Calculated properties

When the reaction Mg(dmae)2* + 2 H* (on O) → Mg vacancy holding 2 H + Mg(dmae)2(g) (dmae = 2-dimethylaminoethoxide) at a top Mg atom (originally bonded to 5 O) on MgO (100) surface, no adsorbates (A = 1.41 nm² per surface cell) is calculated with RPBE//r2SCAN+rVV10 (remark: not checked against measurements; a state may be metastable; crowded by its periodic images), the desorption energy of the etch product is 0.81 eV. When a Rh-on-Ti substitution (RhTi) in tausonite (SrTiO3) is calculated with HSE, the emission width at 300 K (electron capture at charge 0) is 0.67 eV. We ran HSE06 ΔSCF on r2SCAN+rVV10 geometries on a C atom (bonded to 2 C and 2 Co) of intact adsorbed dicobalt hexacarbonyl tert-butylacetylene on clean monoclinic HfO2(-111) surface (adsorbed at a surface density of 0.76 × 10¹⁴ per cm²) (remark: its lab check passed, but had no case like this; at best metastable, as a reacted form is lower; less sure, as electrons probably drifted into a level that the hole pulls down) and found that its core-level C 1s binding energy (from the vacuum level of the adsorbate-free surface, calibrated to one measured line) is 289.16 eV. We ran GGA-PBEsol on S randomly substituted for Al in CuAl2 [I4/mcm] (11.9 defects per 100 lattice sites, i.e. 18% of the Al sublattice) (remark: the lattice partly rebuilt itself on relaxing) and found that its density of states at the Fermi level is 0.29 states/(eV atom). When diamond(111), with one H on each top C atom, after replacing 13.7 H per nm² by F (A = 0.88 nm² per surface cell) is calculated with r2SCAN+rVV10 (remark: this method missed its lab check on level shifts), the shift of the vacuum level from the unmodified surface (against the potential deep in the slab) is 3.71 eV. We ran r²SCAN on Rh_i in amorphous ZrO2 (charge: +1, configurational average over supercells) (remark: not checked against measurements; a learned potential made the glass; an electronic state is unsure; a lower path may be missing) and found that its barrier to migrate 10 Å from its lowest site is 2.68 eV. We ran optB88-vdW//rev-vdW-DF2 on Ti(CH3)Cl3* + SiI3* → Ti(CH3)Cl2* + SiClI3* over Si-terminated C49 TiSi2(021), with the axes ordered a < c < b (remark: the same calculation in rev-vdW-DF2 missed its lab check; an adsorbed state has a lower form, perhaps behind a barrier; the surface itself rearranges; an adsorbate has partly split; DFT didn't follow the whole path) and found that its activation barrier from the separately adsorbed reactants is 0.49 eV. We ran rev-vdW-DF2 on the reaction MoP* → Mo* + P* on Mo/N-terminated β-Mo2N(001) and found that its Mo-P distance in the transition state (breaking bond) is 2.89 Å, its magnitude of the transition state's imaginary frequency (rigid slab) is 18 cm-1, its net Bader charge on the adsorbate in the transition state is -0.45 e and its zero-point correction to the forward barrier is -0.02 eV. When the 11 non-hydroxyl O atoms (those within 4 Å of the defect) at interstitial H (charge +1; as a hydroxyl; nearest metals Ga at 2.3 Å, Ga at 2.4 Å, Ga at 2.7 Å, Ga at 2.9 Å and Ga at 3.1 Å) in amorphous gallium zinc oxide with an atomic Ga:Zn ratio of 5:1 is calculated with r²SCAN (remark: not checked against measurements; a learned potential made the glass; without the cell's charged background, about 0.2 eV higher per unit of positive charge), the mean initial-state O 1s binding-energy shift (relative to the same atoms without the defect) is 0.00 eV. We ran ωB97M-V//r2SCAN+rVV10 on the ligand transfer F* + In(CH3)3 → CH3* + InF(CH3)2, which hands CH3 to a top Si atom (originally bonded to 3 N and 1 F) on (0001) surface of β-Si3N4 covered with 6.0 F/nm² and 6.0 NH/nm² (A = 1.50 nm² per surface cell) (remark: not checked against measurements) and found that its adsorption energy before reaction (negative if bound) is -0.60 eV, its reaction energy (from the separated reactants to the separated products) is 0.43 eV, its reaction energy (from the separated reactants to the adsorbed products, before desorption) is -0.36 eV and its desorption energy of the gaseous product is 0.78 eV. We ran RPBE//r2SCAN+rVV10 on the reaction O-H* + O-GaEt2* → (O)2GaEt* + C2H6 (later ligand exchange; following O-H* + GaEt3 → O-GaEt2* + C2H6; the grafted Ga is bonded to one O and one OH of the surface) on hydroxylated rutile SnO2(110), with 4.7 terminal OH and 4.7 bridging OH per nm² (1.29 nm² cell) (remark: not checked against measurements; other bonds change too; sensitive to the slab's thickness) and found that its reaction energy (to the separated products) is -0.19 eV, its reaction energy (to the adsorbed products, before desorption) is 0.28 eV and its desorption energy of the gaseous product is -0.47 eV. When a Zn atom (bonded to 4 O; 3.91 Å from the defect) at interstitial H (charge -1; as H on metal; nearest metals In at 1.9 Å, In at 2.2 Å, Ga at 2.8 Å, Zn at 2.9 Å and In at 2.9 Å) in amorphous In-Ga-Zn-O (In:Ga:Zn = 3:1:1) is calculated with r²SCAN (remark: such values missed their lab check; a learned potential made the glass; usually not the lowest form at this charge), the quadrupole coupling C_Q of ⁶⁷Zn is 29.3 MHz and the field-gradient asymmetry η is 0.86. We ran r2SCAN+rVV10 on 2H-WSe2 (P63/mmc) substitutionally doped with fluorine to 3.2×10²⁰ cm⁻³ (1% of the selenium sites) (bulk layered crystal, periodic array of neutral dopants, at the undoped r2SCAN+rVV10 lattice, site symmetry m) (remark: not checked against measurements; another form is close in energy, and other methods may prefer it) and found that its mean linear lattice strain if the cell were freed is -0.053 %, its lattice strain along c if the cell were freed is 0.008 %, its lattice strain perpendicular to c if the cell were freed is -0.084 %, its linear lattice strain per dopant density is -1.65 Å³ and its theoretical change in the band gap from the dopants' lattice strain alone is 0.001 eV. We ran r2SCAN+rVV10//rev-vdW-DF2 on the elementary step HCOOH* → HCOO* + H* on EtCp-covered Rh(111) (1.9 EtCp nm⁻²) (lateral cell area: 1.57 nm²) (remark: the same calculation in rev-vdW-DF2 missed its lab check on clean surfaces' barriers; the slab's lower magnetic state isn't used) and found that its activation barrier from the adsorbed reactant is 0.14 eV and its reverse activation barrier from the separately adsorbed products is 1.02 eV. We ran r²SCAN on CoFe [Pm-3m] (fully relaxed (110)[1-11] shear deformation) and found that its true shear stress (at 1.4% shear strain) is 1.44 GPa, its true shear stress (at 3.5% shear strain) is 3.44 GPa, its true shear stress (at 7% shear strain) is 6.54 GPa, its true shear stress (at 10.5% shear strain) is 9.51 GPa, its true shear stress (at 14% shear strain) is 11.8 GPa and its true shear stress (at 17.5% shear strain) is 13.0 GPa. When an interstitial H defect in the near-interface region of an amorphous HfO2/monolayer WSe2 stack (on the a-HfO2 side, 5.3 Å from interface 1, bonds: 1 O at charge +1, 3 Hf at charge -1) is calculated with HISS (remark: one site in one model; one charge is only metastable; the same calculation in HSE06 missed its lab check), the transition level above valence band of monolayer WSe2 (0/-1) is -0.15 eV. When the reaction Ni(CH2CHCH2)(Cp)* → Ni(CH2CHCH)(Cp)* + H* on Si-terminated NiSi2(111) precovered with 5.2 CH2CHCH2 per nm² (lateral cell area: 1.15 nm²) is calculated with r2SCAN+rVV10//rev-vdW-DF2 (remark: the same calculation in rev-vdW-DF2 missed its lab check on clean surfaces' barriers; the layer has a lower arrangement that the search missed; the surface itself rearranges; counts from the reactant's rearranged layer; the top may be too high, as its layer is in a higher form than the reactant's; the search may have missed a lower arrangement of the layer), the energy of the transition state relative to the gas-phase reactant is 1.16 eV. We ran r2SCAN+rVV10 on the band of the rock of NH2 bonded to two Mo (mixed with the twist of NH2 bonded to two Mo; 2 modes per cell) at the reacting site after the step N2H4 → NH2* + NH2* (N2H4 dissociates at its N-N bond) on bare Mo(110) (1.1 nm² cell) (remark: not checked against measurements; the product may have lower forms) and found that its infrared intensity (per cell, field normal to the surface) is 0.1 km/mol. When an ordered monolayer of the phosphonic acid C11H26NO3P (R-PO(OH)2 → RPO3H* + ½ H2, R = 11-aminoundecyl) on unmodified tantalum (110) (2-molecule cell, 3.72 molecules/nm²) is calculated with optB88-vdW on rev-vdW-DF2 geometries (remark: not checked against measurements; noisy by about 0.05 eV), the work function of the uncoated surface is 4.98 eV. We ran HSE06 on r2SCAN geometries on an O atom (bonded to 2 In, 1 Ga and 1 Zn; 2.82 Å from the defect) at an O vacancy (charge 0; the missing O was bonded to 2 In, 1 Ga and 1 Zn; nearest metals Zn at 1.5 Å, Ga at 1.6 Å, In at 2.7 Å, In at 2.7 Å and Zn at 3.2 Å) in amorphous In-Ga-Zn-O (In:Ga:Zn = 2:1:2) (remark: such values missed their lab check; a learned potential made the glass) and found that its quadrupole coupling C_Q of ¹⁷O is -2.51 MHz. When an Al-on-Zr substitution adjacent to a Ta-on-Hf substitution (AlZr–TaHf) in ordered Hf0.5Zr0.5O2 [Pc] (polar orthorhombic phase, Hf and Zr in alternate (001) planes, charge -1, spin 1/2, about C1 symmetry, nucleus: O with 1 Ta at 2.01 Å, 1 Zr at 2.14 Å and 1 Hf at 2.16 Å, 2.01 Å from the atom with the most spin) is calculated with r2SCAN on HSE06 geometries (remark: in a test radical the isotropic part was over 25% off the all-electron value), the isotropic ¹⁷O hyperfine coupling a is 0.89 MHz and the axial ¹⁷O hyperfine coupling b (A∥ = a + 2b) is -2.44 MHz. When gaseous C2F5CN (name: pentafluoropropionitrile) is calculated with binary-encounter-Bethe (BEB) theory on G0W0 levels//ωB97X-D3(BJ) (remark: this method missed its lab check), the peak total electron-impact ionization cross section is 11.2 Å². When In substituted at the Ir position in non-crystalline Ir45Ta55 (site-averaged) is calculated with r²SCAN (remark: not checked against measurements; a learned potential made the glass; only 2 sites gave a value; sites were chosen for an easy hop of the host's atom), the binding energy to a neighbouring Ir vacancy (positive if they attract) is -0.03 eV. We ran HSE06 on r2SCAN geometries on a Ga atom (bonded to 4 O; 3.83 Å from the defect) at an O vacancy holding one H (charge +1; as H on metal; the missing O was bonded to 1 In and 2 Ga; nearest metals Ga at 1.7 Å, In at 2.1 Å, Ga at 2.3 Å, Ga at 3.2 Å and Ga at 3.4 Å) in amorphous indium gallium oxide with an atomic In:Ga ratio of 1:5 (remark: such values missed their lab check; a learned potential made the glass) and found that its quadrupole coupling C_Q of ⁷¹Ga is -25.5 MHz. When S trapped at a vacancy of V in VSi2 [P6222] (S next to 6 Si and 1 V) is calculated with r2SCAN+rVV10 on rescaled r2SCAN geometries (remark: not checked against measurements), the binding energy of interstitial S to the vacancy (positive if they attract, without zero-point energy) is 3.66 eV and the binding energy of interstitial S to the vacancy (positive if they attract, with zero-point energy from r2SCAN) is 3.67 eV. When the gas-phase reaction Hf(CH3O)3Cp + cyclo[NHSiH2NHSiH2] → Hf(NHSiH2NHSiH2OCH3)(CH3O)2Cp (second reactant: a molecular model of a silazane ring of two Si; surface modeled: silicon nitride) is calculated with ωB97M-V//ωB97X-D3(BJ) (remark: not checked against measurements; the new group bends back onto the metal, which a surface may not allow; a structure keeps a stray imaginary mode), the reaction enthalpy at 298 K is -107.0 kJ/mol, the Gibbs energy of reaction at 100 °C and 1 bar is -29.0 kJ/mol, the Gibbs energy of reaction at 200 °C and 1 bar is -8.8 kJ/mol, the Gibbs energy of reaction at 300 °C and 1 bar is 11.1 kJ/mol and the Gibbs energy of reaction at 400 °C and 1 bar is 30.7 kJ/mol. We ran rev-vdW-DF2 on the reaction AlCpCl2* → AlCpCl* + Cl* on Al-terminated NiAl(100) (remark: this method missed its lab check) and found that its energy of the transition state relative to the gas-phase reactant is -2.92 eV. We ran LAK on r2SCAN geometries on GaAlAs2 (P-4m2) with Si on 12.5% of the Ga sites (1.4×10²¹ cm⁻³) (ordered alloy, periodic array of neutral dopants, at the undoped r2SCAN lattice, no spin-orbit coupling) (remark: not checked against measurements) and found that its energy of the conduction valley at Γ relative to the band edge (undoped host) is 0.142 eV, its change on doping in the energy of the conduction valley at Γ relative to the band edge is -0.042 eV, its energy of the conduction valley at 0.94 of the way from Γ to M relative to the band edge (undoped host) is 0.247 eV and its change on doping in the energy of the conduction valley at 0.94 of the way from Γ to M relative to the band edge is 0.056 eV. When the transition state of the gas-phase ligand exchange Cu(dmap)2 + AlCl3 → Cu(dmap)Cl + Al(dmap)Cl2 (doublet path; dmap: 1-dimethylamino-2-propoxide) is calculated with ωB97X-D3(BJ), the Al-O distance (forming bond) is 1.78 Å and the Al-O Mayer bond order (forming bond) is 0.73. When the aqueous cleavage of the Sc-O bond of ScF2(H2O)-OSc(OH)2(H2O) (a cluster model of Sc2O3) by water (3 further explicit waters, in pure water, hydrolysis) is calculated with r2SCAN-D4/SMD//B3LYP-D4 (remark: this method missed its lab check; the change with temperature is unreliable; the metal has fewer neighbors than in many solids, so may react far more easily than its film; the metal may hold too few waters; ωB97M-V's barriers on metals are below measured ones; forms with a further bridge, which can be much lower, were left out), the log10 of the Eyring rate per bond in s⁻¹ (80 °C, in pure water) is 6.4 and the log10 of the Eyring rate per bond in s⁻¹ (160 °C, in pure water) is 7.3. When the decomposition of surface-bound C2H6 to 2 surface-bound CH3 fragments on the Pt(111) facet is calculated with harmonic transition-state theory on optB88-vdW//rev-vdW-DF2 (remark: the same calculation in rev-vdW-DF2 missed its lab check on barriers), the log10 of the forward rate constant in s⁻¹ (200 °C) is -12.6, the log10 of the forward rate constant in s⁻¹ (300 °C) is -8.4, the log10 of the forward rate constant in s⁻¹ (400 °C) is -5.4, the log10 of the backward rate constant in s⁻¹ (300 °C, per site at unit coverages) is -9.0 and the log10 of the reaction probability per collision from the gas (300 °C) is -19.5. We ran HSE06 + a hydrogenic model with r2SCAN's band mass on erbium substituting for germanium in Ge4S3Se [P-1] (chemically ordered alloy, 2i site, 3 S neighbors, mean bond length 2.44 Å) (remark: this method missed its lab check; 4f levels left out) and found that its transition level above valence band (+1/0) is 1.61 eV and its transition level below conduction band (+1/0) is 0.03 eV.